Zr2PtZn (P4mm)
functional: LAK
remark: doubtful: it includes the strain energy of another functional's geometry
formation energy per atom: -0.6 eV atom⁻¹

NaAuC2N2 (R-3)
functional: PBEsol
calculated minimum direct band gap: 1.268 eV

TiO2(B) (C2/m), +1.6% biaxial strain in the (001) plane
functional: GFN1-xTB (tight binding)
remark: doubtful
electron effective mass: 2.66 mₑ
lab value: unstrained TiO2 (anatase, I41/amd): electron mass = 1 m_e (single crystal)

ordered Hf$_{0.5}$Zr$_{0.5}$GeO$_{4}$ (P2), +3.38% shear strain between [010] and [001]
functional: HSE06@PBE
calculated energy band gap: 4.9 eV

silica (SiO$_{2}$) (P6$_{3}$22)
functional: PBE
remark: doubtful: it includes the strain energy of another functional's geometry
formation energy per atom: -2.8 eV atom⁻¹
lab value: SiO2 (low quartz (α-quartz), P3121): formation enthalpy = -910.9 kJ/mol (298 K)

Ir11Ni (P-6m2), -1.2% uniaxial strain along [1-100]
functional: SevenNet-l3i5 (machine-learned potential)
V/N: 14 Å³/atom

TiGeO4 (Cmmm)
functional: rigid-ion Morse (force field)
bulk modulus: 253 GPa

Nb2ReS8Ta (P2/m, monoclinic)
functional: LDA
N(E) within ~0.4 eV of E$_{F}$: 0.499 states/eV per atom

TiPt3Se8 (C2/m)
functional: rev-vdW-DF2
V/N: 21 Å³/atom

L12 Ni$_{3}$Fe (Pm$\bar{3}$m)
functional: PBE
magnetic moment: 1.2 Bohr magnetons per atom
lab value: saturation moment per atom = 1.2 μB (Cu3Au type, 0 K, ordered state)

B6Sb (R-3m)
functional: PBE
θ$_{D}$ from the mean sound velocity: 848.1 K

tantalum diselenide (TaSe$_{2}$), freestanding sheet
functional: PBE
avg. NN distance r$_{NN}$: 2.612 Å
height difference Δz between the highest and lowest atoms: 3.306 Å
unit-cell parameter a: 3.503 Å
average Ta-site bond length (6 nearest neighbors): 2.612 Å

Zr$_{2}$PtNiSi$_{2}$ (P2$_{1}$/m)
functional: PBEsol
average distance from the Zr site to its first coordination shell: 2.944 Å

ordered Nb$_{0.5}$Ta$_{0.5}$ (Pm$\bar{3}$m)
functional: PBE+SOC
calculated energy band gap: 0.0 eV

B$_{2}$NP (P3m1)
functional: PBE
electron effective mass: 0.42 mₑ

PtSSe (C2/m)
functional: PBE+D3(BJ)
unit-cell parameter a: 11.39 Å
cell parameter along the b axis: 3.675 Å
lattice parameter c: 6.365 Å
density: 9.158 g/cm3
avg. NN distance r$_{NN}$: 2.438 Å
angle β between the conventional lattice vectors a and c: 123.6 degrees